Computed values

HSE06 ΔSCF gives an O atom (bonded to 1 S at 1.67 Å, 1 Al at 2.01 Å and 1 In at 2.06 Å; bonded to the added S; 1.7 Å into the amorphous InGaZnO4 from the interface) at an O vacancy with added S (charge +2; 1.6 Å into the amorphous InGaZnO4 from the interface) in a stack of amorphous Al2O3 on amorphous InGaZnO4 (remark: atoms' shifts narrowly missed their lab check; one small model of the interface) an O 1s XPS peak shift toward higher binding energy from the average position inside the amorphous InGaZnO₄ before the defect is introduced of 2.22 eV.
LAK ΔSCF on r²SCAN geometries gives an O atom (neighbours Ga at 1.80 Å (which has 4 O), Ga at 1.89 Å (3 O), Zn at 1.93 Å (4 O); 2.68 Å from the defect) at interstitial H (charge -1; as H on metal; nearest metals Ga at 1.6 Å, Ga at 3.3 Å, Ga at 3.4 Å, Ga at 3.5 Å and Ga at 3.5 Å) in Ga-Zn-O in the amorphous phase (Ga:Zn at. ratio 2:1) (remark: not checked against measurements; a learned potential made the glass; usually not the lowest form at this charge; without the cell's charged background, about 0.2 eV higher per unit of positive charge) an EB(O 1s) − ⟨EB(O 1s, defect-free film)⟩ of 0.07 eV.
r²SCAN ΔSCF on r²SCAN+rVV10 geometries gives an O atom (bonded to Ti of the surface) of adsorbed atomic O on TiN(111) with NH adsorbed at 100% of the lattice positions that the next N atoms would occupy (coverage 1.08 per nm²) (remark: not checked against measurements; an idealized termination; a bond of the surface opens) a XPS chemical shift of O 1s vs. O bonded to 2 H in H₂O(g) (adsorbate-free surface work function added) of -8.40 eV, an initial-state O 1s binding energy shift (vs. O bound to 2 H in gaseous H₂O, work function of the adsorbate-free surface added) of -3.34 eV and a final-state (FS) term of the O 1s CLS (ref. O bound to 2 H in H₂O gas, adsorbate-free surface WF added) of -5.06 eV.
r²SCAN ΔSCF predicts that an O atom (neighbours Ga at 1.84 Å (which has 4 O), Ga at 1.92 Å (4 O), In at 2.18 Å (5 O); 3.68 Å from the defect) at an O vacancy holding one H (charge +1; as H on metal; the missing O was bonded to 1 In and 2 Ga; nearest metals In at 1.6 Å, Ga at 1.9 Å, Ga at 3.2 Å, In at 3.2 Å and Ga at 3.3 Å) in In-Ga-O in the amorphous phase (In:Ga at. ratio 2:1) (remark: not checked against measurements; a learned potential made the glass; includes a lasting rearrangement of the glass; without the cell's charged background, about 0.2 eV higher per unit of positive charge) has an EB(O 1s) − ⟨EB(O 1s, defect-free film)⟩ of 0.46 eV.
PBEsol ΔSCF on r²SCAN geometries predicts that the (Ge_Al–Ge_Al) defect complex in α-aluminium oxide (charge 0, atom: O with 2 Al at 1.83 to 1.87 Å and 1 Ge at 1.91 Å, 1.9 Å from the defect) (remark: such values missed their lab check) has an O 1s binding energy shift with respect to the pristine bulk of -0.33 eV.
PBEsol ΔSCF on HSE06 geometries gives an O atom (bonded to 2 Hf at 2.14 to 2.30 Å and 2 Zr at 2.21 to 2.33 Å; 4.6 Å from the defect's centre; 2.3 Å into the orthorhombic Hf0.5Zr0.5O2 from the interface) at an O vacancy (charge 0; 1.9 Å into the amorphous SiO2 from the interface) in a stack of orthorhombic Hf₀.₅Zr₀.₅O₂(100) film on an amorphous SiO₂ substrate (remark: atoms' shifts narrowly missed their lab check; one small model of the interface; the alloy is an ordered stand-in) a change in the same atom's O 1s binding energy on introducing the defect of 0.00 eV, an initial-state O 1s binding energy shift relative to the same atom in the defect-free structure of 0.01 eV and an O 1s chemical shift due to final-state effects, relative to the same atom in the defect-free system of -0.01 eV.
r²SCAN ΔSCF predicts that an O atom (neighbours Zn at 1.90 Å (which has 4 O), Zn at 1.93 Å (4 O), Zn at 2.06 Å (4 O), Ga at 2.06 Å (5 O); 3.17 Å from the defect) at interstitial H (charge -1; as H on metal; nearest metals Zn at 1.7 Å, Zn at 1.9 Å, Zn at 2.0 Å, Zn at 3.1 Å and Zn at 3.4 Å) in a-InGaZnO (In:Ga:Zn = 1:3:6) (remark: not checked against measurements; a learned potential made the glass; usually not the lowest form at this charge; includes a lasting rearrangement of the glass; without the cell's charged background, about 0.2 eV higher per unit of positive charge) has an EB(O 1s) − ⟨EB(O 1s, defect-free film)⟩ of -0.24 eV.
r²SCAN ΔSCF gives N on O's site next to a vacancy of O in ZrSiO4 (I41/amd) (charge -1, atom: O with 1 Si at 1.64 Å and 2 Zr at 2.10 to 2.31 Å, 2.5 Å from the defect) (remark: such values missed their lab check) an O 1s binding energy shift with respect to the pristine bulk of -0.61 eV, an initial-state O 1s binding-energy shift with respect to the pristine crystal of -0.47 eV and a final-state relaxation contribution to the O 1s BE shift from the perfect-lattice value of -0.14 eV.
PBEsol ΔSCF on HSE06 geometries predicts that an O atom (bonded to 2 Si at 1.63 Å with an angle of 151°; 6.0 Å from the defect's centre; 5.0 Å into the amorphous SiO2 from the other interface) at interstitial H (charge +1; 4.7 Å into the amorphous SiO2 from the interface) in a stack of SiO₂/Si(001) under 1.5% biaxial tension (remark: atoms' shifts narrowly missed their lab check; one small model of the interface) has an O 1s XPS peak shift toward higher binding energy from the average position inside the amorphous SiO₂ before the defect is introduced of 0.52 eV, an O 1s initial-state shift with respect to the average binding energy in the interior of the amorphous SiO₂ without the defect of 0.60 eV and a core-hole screening part of the oxygen 1s XPS peak shift from the mean position inside the defect-free amorphous SiO₂ layer of -0.08 eV.
r²SCAN ΔSCF predicts that Cd on Hf's site in monoclinic HfO2 (P21/c) (charge 0, atom: O with 1 O at 1.49 Å and 2 Hf at 2.11 to 2.28 Å, 3.0 Å from the defect) (remark: such values missed their lab check; less sure, as charge may have moved towards the hole) has a ΔEB(O 1s) relative to the same site in the perfect lattice of 2.71 eV, an O 1s core-level binding energy shift relative to the average over O sites in the perfect crystal of 2.47 eV and a ΔEB(O 1s) due to final-state effects (vs. the same site in the pristine host) of -0.07 eV.
PBEsol ΔSCF on r²SCAN geometries predicts that Zr on La's site next to a vacancy of O in hexagonal La2O3 (P-3m1) (charge +1, on the O site with 6 La at 2.73 Å, atom: O with 1 Zr at 2.05 Å and 3 La at 2.43 to 2.47 Å, 2.1 Å from the defect) (remark: such values missed their lab check) has a ΔEB(O 1s) relative to the same site in the perfect lattice of 0.45 eV and an O 1s core-level binding energy shift relative to the average over O sites in the perfect crystal of 0.58 eV.
r²SCAN ΔSCF on HSE06 geometries gives an O atom (bonded to 1 Zn at 1.95 Å and 2 In at 2.05 to 2.19 Å; 2.8 Å from the defect's centre; 6.5 Å into the amorphous In3GaZn2O8 from the other interface) at Al on In's site with added H (charge +1; 6.9 Å into the amorphous In3GaZn2O8 from the interface) in a stack of Al₂O₃ on In₃GaZn₂O₈ (both amorphous) (remark: atoms' shifts narrowly missed their lab check; one small model of the interface) a change in the same atom's O 1s binding energy on introducing the defect of 0.59 eV.
HSE06 ΔSCF predicts that an O atom (bonded to 1 H at 0.97 Å and 3 Hf at 2.21 to 2.83 Å; bonded to the added H; 1.8 Å into the amorphous HfO2 from the interface) at an O vacancy with added H (charge +3; 0.9 Å into the amorphous HfO2 from the interface) in a stack of HfO₂ on SiO₂ (both amorphous) (remark: atoms' shifts narrowly missed their lab check; one small model of the interface; includes a wider rearrangement of the stack; atoms move off their sites; the passivant doesn't stay bonded at the defect) has a change in the same atom's O 1s binding energy on introducing the defect of 2.34 eV.
r²SCAN ΔSCF on HSE06 geometries gives an O atom (bonded to 1 Zn at 1.99 Å and 3 In at 2.10 to 2.27 Å; 0.2 Å from the defect's centre; 4.1 Å into the amorphous In3GaZn2O8 from the interface) at an O vacancy (charge +2; 4.0 Å into the amorphous In3GaZn2O8 from the interface) in a stack of HfO₂ on In₃GaZn₂O₈ (both amorphous) (remark: atoms' shifts narrowly missed their lab check; one small model of the interface; atoms move off their sites; the defect has rebonded away from its first site) an O 1s XPS peak shift toward higher binding energy from the average position inside the amorphous In₃GaZn₂O₈ before the defect is introduced of 0.75 eV.
PBEsol ΔSCF on HSE06 geometries predicts that an O atom (bonded to 2 Ga at 1.91 Å and 1 Sn at 2.02 Å; bonded to the added Sn; 4.0 Å into the amorphous InGaZnO4 from the interface) at Sn on Ga's site with added F (charge 0; 5.0 Å into the amorphous InGaZnO4 from the interface) in a stack of amorphous SiO2 on amorphous InGaZnO4 (model 2) (remark: atoms' shifts narrowly missed their lab check; one small model of the interface) has an O 1s XPS peak shift toward higher binding energy from the average position inside the amorphous InGaZnO₄ before the defect is introduced of 0.52 eV, an O 1s initial-state shift with respect to the average binding energy in the interior of the amorphous InGaZnO₄ without the defect of 0.35 eV and a core-hole screening part of the oxygen 1s XPS peak shift from the mean position inside the defect-free amorphous InGaZnO₄ layer of 0.17 eV.
HSE06 ΔSCF predicts that an O atom (bonded to 3 Al at 1.74 to 1.90 Å; 2.6 Å from the defect's centre; 4.7 Å into the amorphous Al2O3 from the other interface) at an O vacancy (charge +2; 5.4 Å into the amorphous Al2O3 from the interface) in a stack of amorphous Al2O3 on β-Ga2O3(-201) (remark: atoms' shifts narrowly missed their lab check; one small model of the interface; the glass has partly ordered; includes a wider rearrangement of the stack; atoms move off their sites; includes this model's interface dipole) has an EB shift of O 1s referenced to the mean line in β-Ga₂O₃ without the defect of 0.66 eV.